DFT results

r2SCAN meta-GGA gives an argon interstitial (Ar_i) in zinc-blende InP (lowest-energy structure on the migration pathway) (remark: a rival form or path lies close; this method missed its lab check) a one third of the trace of the isotropic elastic dipole tensor, Tr(P)/3, in the 0 charge state (positive if the defect expands the lattice) of 11.0 eV.

r2SCAN meta-GGA gives tungsten at the cadmium position (W_Cd) in zinc-blende CdTe (F-43m, cubic) (global-minimum configuration found for each charge state) (remark: not checked against measurements) a donor level (+/0) above Ev of 1.12 eV, a linear pressure coefficient of ε(+1/0) − E_VBM of -22 meV/GPa and a rate of change with pressure of EC − ET for the (+1/0) level of 102 meV/GPa.

r2SCAN+rVV10//rev-vdW-DF2 gives adsorbed CH2CHCCH on Al-terminated Ni2Al3(10-11) (remark: the same calculation in rev-vdW-DF2 missed its lab check on binding energies) a harmonic free energy of adsorption at 10 Pa and 200 °C of -2.47 eV, a harmonic free energy of adsorption at 10 Pa and 300 °C of -2.17 eV and a harmonic free energy of adsorption at 10 Pa and 400 °C of -1.86 eV.

harmonic transition-state theory on rev-vdW-DF2 gives the reaction Ru(cymene)(chd)* → Ru(cyclo[C(C(CH3)2)CHCHC(CH3)CHCH])(chd)* + H* on Ru(10-11) (chd: 1,3-cyclohexadiene, cymene: p-cymene) (remark: this method missed its lab check on barriers; an adsorbate's ring lies on the surface, and has nearly left its metal) a log10 of the reverse reaction rate per site in s⁻¹ at unit coverages and 300 °C of -20.4.